Calculated properties

| Compound | Symmetry | Theory | Directionally averaged hole effective mass (harmonic mean) [m_e] |
|---|---|---|---|
| BaAu2SiSe2Te2 | C2 | r²SCAN | 0.533 |